Simulation summary

We ran DFT (PBEsol) on neutral interstitial Li (Liᵢ) in MnB₂TiO₆ [R-3] (40-atom supercell, referenced to the pure elements) and found that its formation energy is 0.27 eV. We ran r2SCAN meta-GGA on a neutral Ba vacancy (8-fold site) in Ba5Au2Ga [I4/mcm] (32-atom cell, from the pure elements) and found that its formation energy is 0.89 eV. When neutral antisite Pt on the Ti sublattice (PtTi) (6-fold site) in Ti₆PtGe₂ [P-62m] (27-atom supercell, referenced to the pure elements) is calculated with optPBE-vdW (remark: doubtful: it includes the strain energy of another functional's geometry), the formation energy is -0.40 eV. We ran r²SCAN+D3(BJ)-ATM on neutral antisite Pd on the Y sublattice (PdY) in Y₂TiPd₉ [P4/mmm] (24-atom supercell, referenced to the pure elements) and found that its formation energy is 3.57 eV. We ran r2SCAN meta-GGA on the neutral Pt vacancy (VPt) (next to 2 Ga, 8 Pt and 2 Y) in YPt₆Ga [P4/mmm] (32-atom supercell, referenced to the pure elements) and found that its formation energy is 1.23 eV. When the neutral Ti vacancy (VTi) (site 2 of 2) in Ti₂Co₂Cu₂GaAl [P-4m2] (32-atom supercell, referenced to the pure elements) is calculated with DFT (PBEsol), the formation energy is 1.34 eV. We ran r²SCAN+D4 on a neutral In vacancy (site 1 of 7) in In7P2As4Sb [R3m] (42-atom cell, from the pure elements) (remark: doubtful: it includes the strain energy of another functional's geometry) and found that its formation energy is 4.39 eV. We ran HSE06 hybrid DFT on the neutral Mg vacancy (VMg) in Mg₂FeO₄ [Fddd] (28-atom supercell, referenced to the pure elements) (remark: doubtful: it includes the strain energy of another functional's geometry) and found that its formation energy is 7.11 eV. We ran HSE06 hybrid DFT on neutral antisite In on the P sublattice (InP) in In₅NP₄ [I-4] (30-atom supercell, referenced to the pure elements) (remark: doubtful: it includes the strain energy of another functional's geometry) and found that its formation energy is 2.92 eV. When the neutral Ta vacancy (VTa) (next to 3 Al, 12 Cr and 1 Ta) in HfTa₂Cr₈Al [P3m1] (36-atom supercell, referenced to the pure elements) is calculated with PET-OMat-S (machine-learned potential), the formation energy is 4.71 eV. When the neutral vanadium vacancy (Vac_V) (site 4 of 5) in V₁₂Pt₃As [Pmmm] (32-atom supercell, referenced to the pure elements) is calculated with HSE06 hybrid DFT (remark: doubtful: it includes the strain energy of another functional's geometry), the formation energy is 2.96 eV. We ran r2SCAN meta-GGA on the neutral Mo vacancy (VMo) (6-fold site) in Mo₁₀Si₅P [C2] (32-atom supercell, referenced to the pure elements) and found that its formation energy is 1.12 eV. We ran PET-OMAD-S (machine-learned potential) on neutral antisite Ir on the Sc sublattice (IrSc) (next to 4 Ir, 4 Pd and 6 Sc) in Sc₄IrPd₃ [P4/mmm] (32-atom supercell, referenced to the pure elements) and found that its formation energy is 2.31 eV. When a neutral Pt vacancy (site 3 of 3) in Pt5Pd [P4/mmm] (24-atom cell, Pt-rich) is calculated with PET-MAD-S 1.6 (machine-learned potential), the formation energy is 0.81 eV. We ran DFT-LDA on the neutral Si vacancy (VSi) (site 2 of 5) in Sn₂Si₅ [C2/m] (supercell size: 42 atoms, chemical potential limit: Sn-rich) (remark: doubtful) and found that its formation energy is 1.73 eV. We ran WC on neutral interstitial O (Oᵢ) in GeSi₅ [P-6m2] (supercell size: 48 atoms, chemical potential limit: Si-rich) (remark: doubtful: it includes the strain energy of another functional's geometry) and found that its formation energy is -2.61 eV.